Compound & Symmetry & Method & Electron occupation of the 4p subshell per rubidium atom & Rb 4p-band center vs. VBM (occupied states) [eV] & Electron occupation of the 4d subshell per cadmium atom & Cd 4d-band center vs. VBM (occupied states) [eV] & Electron occupation of the 4p subshell per bromine atom & Br 4p-band center vs. VBM (occupied states) [eV] \\
\hline
RbCdBr3 & Pnma & r²SCAN+rVV10 & 6.0 & -9.03 & 10 & -7.00 & 5.7 & -1.19 \\